Simulation summary

Co4Ga3Ge in Im-3m; r²SCAN; modulus of rigidity 85 GPa; elastic modulus 221 GPa
monoclinic Ga₃Co₂La₃ in C2/m; r²SCAN; average volume per atom 22 Å³/atom
tetragonal Ir₂NbTi in P4/mmm; r²SCAN; magnetization M 0.0 Bohr magnetons per atom
hexagonal ZnMg₈N₆ in P6₃/mcm; r²SCAN; theoretical density 3.07 g/cc; energy above the convex hull of competing phases 51 meV atom⁻¹; cohesion energy 3.71 eV/atom
trigonal BiGeTe₃ in P-31m; r²SCAN+rVV10; K_0 24 GPa
monoclinic Al₄FeDy in P2₁/m; r²SCAN (remark: 4f moments left out); magnetization M 0.0 Bohr magnetons per atom
Cu4ZrSe4 in I-42m, (001) surface; r²SCAN; specific surface energy 0.6 J/m²
orthorhombic La₄SiO₂ in Cmcm; r²SCAN; average volume per atom 23 Å³/atom
orthorhombic Sc₅Si₂Te₂ in Cmce, ISPIN = 1; r²SCAN; theoretical density 4.63 g/cc; cohesion energy 4.84 eV/atom; N(E_F) 0.977 per eV per atom
Cr3GaN in P-4m2; PBEsol+DMFT at 600 K with a fixed double counting, paramagnetic; DMFT-calculated electronic gap of the paramagnet 0.0 eV; DMFT mass enhancement 3.17; γ per formula unit (DMFT) 43.5 mJ/(mol K²); largest equal-time local moment along one axis in DMFT 2.66 μ_B; largest screened local moment along one axis from paramagnetic DMFT 1.70 μ_B
(010) orthorhombic Pt₅Pd₄Fe surface in Cmmm; r²SCAN; work function 5.0 eV
rhombohedral Pb₄Pd₃La₄ in R3; r²SCAN; average volume per atom 28 Å³/atom
CdGa4Sb4Se in Pmn21; r²SCAN+rVV10; theoretical density 5.60 g/cc; energy above the convex hull of competing phases 7 meV atom⁻¹; cohesion energy 3.04 eV/atom
tetragonal AlLiGeS₄ in I-4; AFQMC on cohesion (against r²SCAN+rVV10); cohesive energy correction ΔE_coh from AFQMC -0.01 eV/atom
hexagonal NbAuS₂ in P-6m2; r²SCAN; average volume per atom 19 Å³/atom
monoclinic Mo₂Ca₃O₇ in Cc; r²SCAN+U+rVV10; ΔH_f -2.7 eV/atom